Computed values

We ran r²SCAN on orthorhombic GaPdRh in Pnma, no. 62 and found that its net moment is 0.00 μB/atom.

We ran r²SCAN on tetragonal Au₂RhSc₂ in I4/mmm, no. 139 and found that its net moment is 0.00 μB/atom.

When alpha-Ti₃SiC₂ is calculated with r²SCAN, the net moment is 0.00 μB/atom.

We ran r²SCAN on lead-tin yellow type I (SnPb₂O₄) in P4₂/mbc, no. 135 and found that its net moment is 0.00 μB/atom.

We ran r²SCAN+rVV10 on cubic Al₄YCsCTe₆ in F4̄3m, no. 216 and found that its net moment is 0.00 μB/atom.

We ran r²SCAN on Hf3Nb3Mo3C8 in P31m and found that its net moment is 0.00 μB/atom.

We ran r²SCAN+rVV10 on orthorhombic CuDy₂RbS₄ in Cmcm, no. 63 (remark: 4f moments left out) and found that its net moment is 0.00 μB/atom.

When monoclinic Rb₃Bi₂P₃O₁₂ in C2/c, no. 15 is calculated with r²SCAN, the net moment is 0.00 μB/atom.

When monoclinic TaAcO₄ in P2₁/c, no. 14 is calculated with r²SCAN, the net moment is 0.00 μB/atom.

We ran r²SCAN on Co16Al15B in C2/m and found that its net moment is 0.00 μB/atom.

When monoclinic Yb₂Si₅N₈ in Cc, no. 9 is calculated with r²SCAN, the net moment is 0.00 μB/atom.

When triclinic GaKAs₂O₇ in P1̄, no. 2 is calculated with r²SCAN, the net moment is 0.00 μB/atom.

We ran r²SCAN on Au4Zn in C2/m and found that its net moment is 0.00 μB/atom.

We ran r²SCAN on SrLa12Sn2MoO24 in P-1 (remark: the magnetic order is undecided) and found that its net moment is 0.10 μB/atom.

We ran r²SCAN on hexagonal Zr₂LuAs₃ in P6₃/mmc, no. 194 and found that its net moment is 0.00 μB/atom.

We ran r²SCAN on triclinic NaSr₄GdAg₆As₆O₂₄ in P1̄, no. 2 (remark: the magnetic order is undecided) and found that its net moment is 0.17 μB/atom.

When cubic ThSr₄C₉ in Im3̄m, no. 229 is calculated with r²SCAN, the net moment is 0.00 μB/atom.

When orthorhombic AlZn₂MgCuSe₂S₃ in C222₁, no. 20 is calculated with HSE, the net moment is 0.00 μB/atom.

We ran r²SCAN on TaCo4Ga3 in Pmmn and found that its net moment is 0.32 μB/atom.

When KNaAs3 in Fddd is calculated with r²SCAN, the net moment is 0.00 μB/atom.

When tetragonal WScBaKO₆ in P4/nmm, no. 129 is calculated with r²SCAN, the net moment is 0.00 μB/atom.

We ran r²SCAN on rhombohedral C₈O₁₅Te in R3, no. 146 and found that its net moment is 0.00 μB/atom.

When rhombohedral SnCa₂AsS₆O₂₄ in R3, no. 146 is calculated with r²SCANh, the net moment is 0.00 μB/atom.

We ran r²SCAN+rVV10 on monoclinic V₃Te₄ in C2/m, no. 12 (remark: the magnetic order is undecided) and found that its net moment is 0.00 μB/atom.